DFT results

With r2SCAN, we obtain for substitutional B on Si sites at the (101) twin boundary of MnP-type NiSi (Si substitutional site, 2.6 Å off the boundary plane, 1 solute/1.01 nm²) (remark: not checked against measurements) a solute binding energy relative to a substitutional site in bulk NiSi, negative if bound of -0.03 eV.